DFT results

- Pt4Cu3 (I4/mmm), on the lattice of Au4Cu3: DFT (r2SCAN) calculated band gap E_g 0.0 eV